Simulation summary

## low-density amorphous InGaZnO4 (4.75 g/cm³), O atom (bonded to 3 In; 3.28 Å from the defect) at an O vacancy holding one H (charge -1; as H on metal; the missing O was bonded to 2 In and 1 Ga; nearest metals Ga at 1.7 Å, In at 2.6 Å, Ga at 3.2 Å, Zn at 3.3 Å and In at 3.5 Å)
DFT-r2SCAN results
remark: not checked against measurements; a learned potential made the glass; it may ionize in a larger cell; metals trap two of the electrons, and in HSE06 such forms are almost never as stable as charge +1; without the cell's charged background, about 0.2 eV higher per unit of positive charge; with the core hole its sign may differ
initial-state O 1s binding-energy shift (relative to its element's mean in the defect-free film): -0.18 eV
initial-state O 1s binding-energy shift (relative to the same atom without the defect): 0.11 eV